Formula	Case	Method	Remark	EB(Pt 4f7/2) (EF = 0, calibrated to one experimental line) [eV]	Pt 4f7/2 core-level shift with respect to the substrate line [eV]	Initial-state Pt 4f7/2 chemical shift referenced to the substrate signal [eV]	Final-state contribution to the Pt 4f7/2 core-level shift relative to the substrate peak [eV]
clean Pt(111) surface	surface Pt atom (bonded to 9 Pt, and to C of the adsorbate; 0.2 Å above the adsorbate-free surface's top heavy atom) beside reacted SiMe3(NHSiMe3) (split into C5H16NSi2 (on Pt) and CH3 (on Pt)), adsorbed at a surface density of 0.94 × 10¹⁴ per cm²	r2SCAN ΔSCF on r2SCAN+rVV10 geometries	its lab check passed, but had no case like this; other products may be lower	71.51	0.45	-0.01	0.46